DFT results

- amorphous ternary oxide containing indium and zinc in a mole ratio of 1 to 3, O atom (bonded to 4 Zn; 3.22 Å from the defect) at interstitial H (charge +1; as a hydroxyl; nearest metals Zn at 2.4 Å, Zn at 2.5 Å, Zn at 2.7 Å, In at 2.8 Å and Zn at 3.0 Å): DFT (r2SCAN) (remark: such values missed their lab check; a learned potential made the glass) ¹⁷O quadrupolar coupling constant C_Q -2.12 MHz, η_Q 0.88
- a-InGaZnO (In:Ga:Zn = 2:3:1), O atom (bonded to 3 In and 1 Ga; to 3 In and 1 Zn without the defect; 2.49 Å from the defect) at an O vacancy holding one H (charge +1; as H on metal; the missing O was bonded to 1 In, 1 Ga and 1 Zn; nearest metals In at 1.7 Å, Zn at 2.1 Å, Ga at 2.4 Å, In at 3.2 Å and In at 3.4 Å): HSE06 on r2SCAN geometries (remark: such values missed their lab check; a learned potential made the glass; includes a lasting rearrangement of the glass) ¹⁷O quadrupolar coupling constant C_Q -2.91 MHz
- a-InGaZnO (In:Ga:Zn = 3:2:1), O atom (bonded to 1 In, 1 Ga and 1 Zn; 3.40 Å from the defect) at interstitial H (charge +1; as a hydroxyl; nearest metals In at 2.3 Å, In at 2.5 Å, In at 2.6 Å, Zn at 2.7 Å and In at 2.8 Å): DFT (r2SCAN) (remark: such values missed their lab check; a learned potential made the glass) ¹⁷O quadrupolar coupling constant C_Q 5.10 MHz, η_Q 0.75
- a-InGaZnO (In:Ga:Zn = 2:1:3), O atom (bonded to 3 In and 1 Zn; 2.75 Å from the defect) at interstitial H (charge -1; as H on metal; nearest metals In at 1.9 Å, In at 2.0 Å, In at 3.0 Å, Zn at 3.5 Å and Zn at 3.6 Å): LAK on r2SCAN geometries (remark: such values missed their lab check; a learned potential made the glass; usually not the lowest form at this charge; includes a lasting rearrangement of the glass; the sign means little, as η is near 1) ¹⁷O quadrupolar coupling constant C_Q -4.24 MHz
- amorphous In-Ga-Zn oxide (In:Ga:Zn = 1:1:2), O atom (bonded to 2 Ga and 1 Zn; 3.50 Å from the defect) at an O vacancy with one H 4.8 Å away (charge -1; as H on metal; the missing O was bonded to 1 In and 2 Zn; the metals nearest to the vacant site are In at 1.4 Å, Zn at 2.0 Å, Zn at 2.5 Å, Zn at 3.1 Å and Zn at 3.3 Å): LAK on r2SCAN geometries (remark: such values missed their lab check; a learned potential made the glass; metals trap two of the electrons, and in HSE06 such forms are almost never as stable as charge +1) ¹⁷O quadrupolar coupling constant C_Q 4.21 MHz
- a-InGaZnO (In:Ga:Zn = 4:1:1), O atom (bonded to 2 In, 1 Ga and 1 Zn; 3.49 Å from the defect) at an O vacancy (charge 0; the missing O was bonded to 2 In, 1 Ga and 1 Zn; nearest metals Zn at 1.7 Å, Ga at 2.0 Å, In at 2.4 Å, In at 2.6 Å and Ga at 3.2 Å): DFT (r2SCAN) (remark: such values missed their lab check; a learned potential made the glass) ¹⁷O quadrupolar coupling constant C_Q 2.45 MHz, η_Q 0.22
- amorphous In-Ga oxide (In:Ga = 1:2), O atom (bonded to 1 In and 2 Ga; 3.42 Å from the defect) at interstitial H (charge -1; as H on metal; nearest metals In at 1.8 Å, Ga at 2.3 Å, Ga at 2.5 Å, In at 3.0 Å and In at 3.1 Å): DFT (r2SCAN) (remark: such values missed their lab check; a learned potential made the glass; usually not the lowest form at this charge) ¹⁷O quadrupolar coupling constant C_Q 5.90 MHz, η_Q 0.36
- amorphous In-Ga-Zn oxide (In:Ga:Zn = 2:1:2), O atom (bonded to 2 In and 1 Ga; 3.24 Å from the defect) at interstitial H (charge -1; as H on metal; nearest metals In at 1.8 Å, In at 2.0 Å, Zn at 2.4 Å, Zn at 2.7 Å and In at 3.2 Å): LAK on r2SCAN geometries (remark: such values missed their lab check; a learned potential made the glass; usually not the lowest form at this charge) ¹⁷O quadrupolar coupling constant C_Q 4.94 MHz
- a-InGaZnO (In:Ga:Zn = 1:4:1), O atom (bonded to 2 Ga and 1 Zn; 2.59 Å from the defect) at an O vacancy (charge 0; the missing O was bonded to 3 Ga and 1 Zn; nearest metals Ga at 1.4 Å, Ga at 1.8 Å, Ga at 2.4 Å, Zn at 2.5 Å and Ga at 3.7 Å): LAK on r2SCAN geometries (remark: such values missed their lab check; a learned potential made the glass) ¹⁷O quadrupolar coupling constant C_Q 5.64 MHz
- amorphous-phase Ga2O3, O atom (bonded to 3 Ga; 3.43 Å from the defect) at an O vacancy (charge +2; the missing O was bonded to 3 Ga; nearest metals Ga at 1.7 Å, Ga at 2.0 Å, Ga at 2.8 Å, Ga at 3.3 Å and Ga at 3.3 Å): LAK on r2SCAN geometries (remark: such values missed their lab check; a learned potential made the glass; includes a lasting rearrangement of the glass) ¹⁷O quadrupolar coupling constant C_Q 5.35 MHz
- amorphous ternary oxide containing gallium and zinc in a mole ratio of 1 to 2, O atom (bonded to 1 Ga and 3 Zn at 1.85 to 2.20 Å), pristine structure from quench run 6: r2SCAN with semicore states (remark: such values missed their lab check; a learned potential made the glass) ¹⁷O quadrupolar coupling constant C_Q -2.83 MHz
- amorphous In-Ga-Zn oxide (In:Ga:Zn = 3:1:1), O atom (bonded to 3 In and 1 Zn at 1.90 to 2.35 Å), defect-free, quenched sample 7: r2SCAN with semicore states (remark: such values missed their lab check; a learned potential made the glass; the sign means little, as η is near 1) ¹⁷O quadrupolar coupling constant C_Q 3.14 MHz
- a-InGaZnO (In:Ga:Zn = 1:3:6), O atom (bonded to 1 Ga and 3 Zn; 3.12 Å from the defect) at an O vacancy holding two H (charge +2; as one H on metal and a hydroxyl; the missing O was bonded to 4 Zn; nearest metals Zn at 1.8 Å, Zn at 2.1 Å, Zn at 2.7 Å, Zn at 2.9 Å and Ga at 3.5 Å): DFT (r2SCAN) (remark: such values missed their lab check; a learned potential made the glass) ¹⁷O quadrupolar coupling constant C_Q 2.97 MHz, η_Q 0.40
- amorphous ternary oxide containing indium and gallium in a mole ratio of 1 to 1, O atom (bonded to 2 In and 2 Ga at 1.89 to 2.30 Å), pristine structure from quench run 6: r2SCAN with semicore states (remark: such values missed their lab check; a learned potential made the glass) ¹⁷O quadrupolar coupling constant C_Q -3.34 MHz
- amorphous In-Ga oxide (In:Ga = 2:1), O atom (of a hydroxyl; neighbours In at 2.10 Å (which has 6 O), In at 2.12 Å (6 O); H at 0.982 Å; 0.98 Å from the defect) at interstitial H (charge +1; as a hydroxyl; nearest metals In at 2.5 Å, In at 2.5 Å, In at 2.6 Å, In at 2.9 Å and Ga at 3.0 Å): DFT (r2SCAN) (remark: such values missed their lab check; a learned potential made the glass; the sign means little, as η is near 1) ¹⁷O quadrupolar coupling constant C_Q -4.94 MHz, η_Q 0.84
- a-InGaZnO (In:Ga:Zn = 1:3:2), O atom (bonded to 2 In, 1 Ga and 1 Zn at 1.94 to 2.24 Å), pristine structure from quench run 8: LAK on r2SCAN geometries (remark: such values missed their lab check; a learned potential made the glass) ¹⁷O quadrupolar coupling constant C_Q -2.88 MHz
- a-InGaZnO (In:Ga:Zn = 1:1:4), O atom (bonded to 4 Zn; 3.49 Å from the defect) at an O vacancy holding one H (charge -1; as H on metal; the missing O was bonded to 1 In and 2 Zn; nearest metals Zn at 1.6 Å, Zn at 1.8 Å, In at 1.8 Å, Zn at 2.8 Å and In at 2.9 Å): HSE06 on r2SCAN geometries (remark: such values missed their lab check; a learned potential made the glass; metals trap two of the electrons, and in HSE06 such forms are almost never as stable as charge +1) ¹⁷O quadrupolar coupling constant C_Q 0.91 MHz
- amorphous ternary oxide containing indium and zinc in a mole ratio of 1 to 2, O atom (bonded to 2 In and 2 Zn; 2.42 Å from the defect) at an O vacancy holding one H (charge -1; as H on metal; the missing O was bonded to 4 Zn; nearest metals Zn at 1.7 Å, Zn at 1.7 Å, Zn at 1.9 Å, Zn at 2.3 Å and Zn at 3.2 Å): DFT (r2SCAN) (remark: such values missed their lab check; a learned potential made the glass; it may ionize in a larger cell; metals trap two of the electrons, and in HSE06 such forms are almost never as stable as charge +1) ¹⁷O quadrupolar coupling constant C_Q 2.47 MHz, η_Q 0.72
- amorphous ternary oxide containing indium and zinc in a mole ratio of 5 to 1, O atom (bonded to 2 In and 2 Zn; 2.55 Å from the defect) at interstitial H (charge +1; as a hydroxyl; nearest metals Zn at 2.5 Å, In at 2.6 Å, In at 2.6 Å, In at 3.0 Å and Zn at 3.2 Å): HSE06 on r2SCAN geometries (remark: such values missed their lab check; a learned potential made the glass; the sign means little, as η is near 1) ¹⁷O quadrupolar coupling constant C_Q -1.90 MHz
- reduced-density amorphous InGaZnO4 (ρ = 5.24 g cm⁻³), O atom (bonded to 1 In and 2 Ga; 3.47 Å from the defect) at an O vacancy with one H 4.2 Å away (charge -1; as H on metal; the missing O was bonded to 2 In and 1 Zn; the metals nearest to the vacant site are In at 1.6 Å, In at 1.8 Å, Zn at 2.2 Å, Zn at 2.6 Å and In at 3.4 Å): HSE06 on r2SCAN geometries (remark: such values missed their lab check; a learned potential made the glass; metals trap two of the electrons, and in HSE06 such forms are almost never as stable as charge +1) ¹⁷O quadrupolar coupling constant C_Q 4.74 MHz
- amorphous ternary oxide containing indium and zinc in a mole ratio of 2 to 1, O atom (bonded to 3 In; to 4 In without the defect; 2.29 Å from the defect) at an O vacancy holding two H (charge 0; as two H on metals; the missing O was bonded to 3 In and 1 Zn; nearest metals In at 2.0 Å, In at 2.1 Å, In at 2.4 Å, Zn at 2.7 Å and In at 3.3 Å): LAK on r2SCAN geometries (remark: such values missed their lab check; a learned potential made the glass) ¹⁷O quadrupolar coupling constant C_Q 2.84 MHz
- amorphous ternary oxide containing indium and gallium in a mole ratio of 3 to 1, O atom (bonded to 3 In and 1 Ga; 2.97 Å from the defect) at interstitial H (charge -1; as a hydroxyl; nearest metals In at 2.4 Å, Ga at 2.6 Å, In at 2.6 Å, In at 2.7 Å and In at 2.8 Å): LAK on r2SCAN geometries (remark: such values missed their lab check; a learned potential made the glass; it may ionize in a larger cell; metals trap two of the electrons, and in HSE06 such forms are almost never as stable as charge +1) ¹⁷O quadrupolar coupling constant C_Q -2.48 MHz
- a-InGaZnO (In:Ga:Zn = 1:2:1), O atom (bonded to 1 In, 1 Ga and 2 Zn; 3.18 Å from the defect) at an O vacancy (charge 0; the missing O was bonded to 2 Ga and 2 Zn; nearest metals Ga at 1.3 Å, Zn at 1.8 Å, Zn at 2.0 Å, Ga at 2.4 Å and Ga at 3.2 Å): DFT (r2SCAN) (remark: such values missed their lab check; a learned potential made the glass; includes a lasting rearrangement of the glass) ¹⁷O quadrupolar coupling constant C_Q 2.85 MHz, η_Q 0.55
- amorphous In-Zn oxide (In:Zn = 1:5), O atom (bonded to 1 In and 3 Zn at 1.97 to 2.09 Å), defect-free, quenched sample 6: LAK on r2SCAN geometries (remark: such values missed their lab check; a learned potential made the glass) ¹⁷O quadrupolar coupling constant C_Q -2.13 MHz